Calculated properties

r²SCAN+rVV10 gives a P6_3/mmc Ta3AlC2(0001)/Fddd TiSi2(010) junction, lattice match 2 a work of separation of 4.15 J m⁻², a minimum atom–atom distance between film and substrate of 2.60 angstrom and a ΔΦ (Ta3AlC2 relative to TiSi2) of 0.670 eV.
r²SCAN+rVV10 gives I41/amd BaCu2O2(100) on I41/amd SrCu2O2(100) a work of separation of 1.70 J m⁻², a minimum atom–atom distance between film and substrate of 1.83 angstrom and an interface dipole (ID) of -0.724 eV.
r²SCAN with HSE06 band edges predicts that Ag3W on amorphous Al2O3 (remark: a learned potential made the glass; doubtful) has an EF − Ev at the interface of 4.22 eV.
DFT (r2SCAN) predicts that the barium palladium oxide BaPdO3 [Pm-3m] has a maximum magnetic moment on an individual atom of 0.23 Bohr magnetons, a saturation magnetic polarisation Js of 0.10 T, an unsigned degree of spin polarisation at EF of 44 % and a magnetic energy difference ΔE = E_other − EFM (lowest-energy other order) of 5 meV per magnetic atom.